[LAK on r2SCAN geometries] a-InGaZnO₄ at a low density of 5.24 g/cm³, O atom (neighbours Ga at 1.81 Å (which has 3 O), Ga at 1.86 Å (4 O), Zn at 2.13 Å (4 O); 3.41 Å from the defect) at an O vacancy (charge +1; the missing O was bonded to 2 Ga and 1 Zn; nearest metals Ga at 1.8 Å, Ga at 1.8 Å, Zn at 2.1 Å, Zn at 2.9 Å and Zn at 3.6 Å) (remark: a learned potential made the glass; the structure isn't a minimum in HSE06; this form is never the stable one in HSE06): N_s↑ − N_s↓ in the atom's PAW sphere = 0.004 electrons, p-orbital spin population in the atom's PAW sphere = 0.063 electrons